When Tl6Si2O7 (P-3) is calculated with DFT-HSE06, the computed band gap is 2.2 eV.
When ZnZr2N3 (R3m) is calculated with DFT-r2SCAN, the computed band gap is 0.0 eV.
We ran DFT-r2SCAN on Al₇ZnRu₅ (P1̄) and found that its E_form is -0.7 eV/atom.
When Ra₃Cl (P6₃22) is calculated with DFT-r2SCAN, the density ρ is 5.08 g/cc, the E_hull (compound itself excluded from the hull) is 65 meV atom⁻¹, the E_coh is 2.43 eV/atom and the D(EF) is 0.35 per eV per atom.
When Fe₉MoSb₃ (Ama2) is calculated with DFT-r2SCAN (remark: the magnetic order is undecided), the max. atomic moment is 2.89 μ_B, the net magnetization is 1.27 T, the magnitude of the spin polarization at the Fermi level is 21 % and the lowest energy among non-FM spin configurations, referenced to FM is 4 meV per magnetic atom.
When the (100) surface of Cu6PtO8 (Immm) is calculated with DFT-r2SCAN, the γ_surf is 0.7 J m-2.
When In₁₄CuSr₈PSe₁₆S₁₆ (Pm) is calculated with HSEsol, the E_form is -1.1 eV/atom.
We ran DFT-r2SCAN on the Ti₂CaO₄(130) surface (Cmcm) and found that its r2SCAN molecular adsorption energy of CH₄ is -0.11 eV.
We ran DFT-r2SCAN on K2Mo3O10 (C2/c) and found that its density ρ is 3.57 g/cc, its E_hull (compound itself excluded from the hull) is 8 meV atom⁻¹ and its E_coh is 5.34 eV/atom. In the lab, it shows a density of 3.64 g/cm³ (single crystal, X-ray density, X-ray diffraction).
When Sn₂GeO₆ (P2₁/c) is calculated with DFT-r2SCAN, the E_form is -1.8 eV/atom.
We ran band alignment (HSE06, as a correction to r²SCAN+rVV10) on the ScNi₂Sr₂O₄Cl₂F(010) surface (Cmcm) (against: Si) and found that its electron barrier height Φe from Si at the most stable surface calculated with HSE06 is 2.92 eV, its HSE06 valence band offset Ev(Si) − Ev(material) for the most stable surface is 0.27 eV and its minimum band offset relative to silicon (HSE06) is 0.27 eV.
We ran DFT-r2SCAN on a H interstitial defect (Hᵢ) in Al₂Si₂O₇ (P2₁/c) and found that its E_bind (single H interstitial) is -3.05 eV, its partial atomic volume of a single added H atom is 1.9 Å³ and its ΔM_tot of the cell on adding one H atom is 1 μ_B.
We ran DFT-r2SCAN on Y2FeB6 (Pbam) and found that its modulus of rigidity is 181 GPa and its Young's modulus is 415 GPa.
When Fe₅As₂Te₂ (C2/m) is calculated with DFT-r2SCAN, the max. atomic moment is 2.93 μ_B, the net magnetization is 0.99 T, the magnitude of the spin polarization at the Fermi level is 11 % and the lowest energy among non-FM spin configurations, referenced to FM is 12 meV per magnetic atom.
When Sn2GeS3 (Pnma) is calculated with r²SCAN+rVV10, the V/N is 23 Å^3/atom.
When BeAg₂GeSe₄ (I4̄) is calculated with DFT-r2SCAN, the E_form is -0.4 eV/atom.